the (0 0 1) Ba2Sr6Ca surface (space group C2/m, #12) (slab thickness = 11.9 Å) was studied in r2SCAN+SOC, where its density of states within about 0.2 eV of the Fermi level equals 1.543 states/eV per atom.
Within r2SCAN+rVV10, MoWVReTe8 (space group Cm, #8) is found to have a mean distance from Mo to its 6 nearest neighbours of 2.723 Å and a mean distance from W to its 6 nearest neighbours of 2.724 Å.
Within MS1, CsO (space group Cmce, #64) is found to have a calculated band gap of 2.4 eV.
HfNiSi (space group R-3m, #166) was studied in DFT-PBEsol (remark: doubtful: the cell is unstable against strain in DFT), where its elastic constant C11 equals 257.5 GPa, its elastic constant C12 equals 106.9 GPa, its elastic constant C13 equals 106.4 GPa, its elastic constant C33 equals 244.3 GPa and its elastic constant C44 equals -280.5 GPa.
the (0 1 0) Tl4InI5 surface (space group Immm, #71) (slab thickness = 13.7 Å) was studied in PET-OMAD-S (machine-learned potential), where its surface energy equals 0.1 J/m2.
Within rev-vdW-DF2, a nanosheet of Janus SnSSe (thickness 1 layer) is found to have a formation energy of -0.3 eV/atom.
Within PET-OMat-S (machine-learned potential), Ag2CdGeTe3S (space group P1, #1) is found to have a shear modulus (Hill average) of 13.03 GPa, a Young's modulus (Hill average) of 35.21 GPa, a highest zone-centre vibration of the computed cell of 300.6 cm⁻¹, an energy of mixing from Ag2CdGeTe4 and Ag2CdGeS4 in the I-4 structure of 15.22 meV/atom, a Poisson's ratio (Hill average) of 0.351 and a longitudinal speed of sound in a polycrystal of 3.202 km/s.
ordered CdI1.5Br0.5 (space group Pm, #6) was studied in rVV10 (remark: doubtful: it relaxed to a cell whose proportions differ from the given one's by over 8%), where its electron effective mass equals 0.22 m_e.
Within DFT-r2SCAN, Ca2PtP (space group Amm2) is found to have a volume of 23 Å³/atom.
Ca3Sb2P (space group P6_3, #173) was studied in DFT-HSE06, where its density of states within about 0.4 eV of the Fermi level equals 0.131 states/eV per atom.
A neutral C self-interstitial (C_i) in Ti2Nb3CN4 (space group P-6m2, #187) (vs. pure elements, 40 atoms/cell) was studied in rev-vdW-DF2 (remark: doubtful: it includes the strain energy of another functional's geometry), where its formation energy equals -0.7 eV.
Within DFT-PBEsol, Mo4Al4B15C (space group Cm, #8) is found to have a density of states within about 0.4 eV of the Fermi level of 0.287 states/eV per atom.
the (1 1 0) Sc5Ru4Rh surface (space group P4/mmm, #123) (slab thickness = 4.5 Å) was studied in DFT-HSE06 (remark: doubtful: it includes the strain energy of another functional's geometry), where its surface energy equals 2.0 J/m2.
double perovskite La2FeCoO6 (space group R-3, #148) was studied in DFT-r2SCAN, where its volume equals 11 Å³/atom.
Within DFT-HSE06, the (11-20) SrPb2Te3 surface (space group P-3m1, #164) (slab thickness = 6.9 Å) is found to have an electron affinity of 3.6 eV.
Substitutional Pb on the S site (Pb_S) (site 3 of 3) in TiS3 (space group P2_1/m, #11) (site fraction 1/24) was studied in TM (remark: doubtful: the moment doesn't fit the electron count, so bands are partly filled on this k-mesh), where its net spin moment of the cell equals 1.852 μB and its largest spin moment on one atom equals 0.367 μB.
Within DFT (LDA), the (0001) surface of Ni2Se3 (space group R-3c) (5.2 Å film) is found to have a magnetic moment of 0.2 μB/atom.
RbNaCdTe2 (space group Cccm, #66) was studied in SevenNet-0 (machine-learned potential), where its bulk modulus equals 11 GPa.
Within DFT-r2SCAN, substitutional W on the U site (W_U) in YUO4 (space group I4_1/amd, #141) (site fraction 1/4) (remark: doubtful) is found to have a density of states within about 0.4 eV of the Fermi level of 0.396 states/eV per atom and a spin polarisation near the Fermi level of 98.96 %.
Within MS1, a slab cut parallel to the (100) plane of KNa2VSe4 (thickness t ≈ 11 Å (ordered-cell indices)) is found to have an electron affinity of 4.4 eV.
W3CoNiAl3 (space group P-62c, #190) was studied in DFT-HSE06 (remark: doubtful: it includes the strain energy of another functional's geometry), where its energy of mixing from W3Co2Al3 and W3Ni2Al3 in the P-62m structure equals 10.34 meV/atom.
Within DFT (LDA), Li2AlGaTe4 (space group I-4) (remark: doubtful: it includes the strain energy of another functional's geometry) is found to have an energy of mixing from LiGaTe2 and LiAlTe2 in the I-42d structure of 0.626 meV/atom.
Within DFT-r2SCAN, SrPbAl2O6 (space group Fm-3m, #225) (remark: doubtful: the cell and its end members may not have kept one structure) is found to have an energy of mixing from SrAlO3 and PbAlO3 in the Pm-3m structure of -8.804 meV/atom.
The (010) surface of LaAsS (space group Pnma) (9.8 Å film) was studied in HSEsol, where its calculated band gap equals 0.0 eV.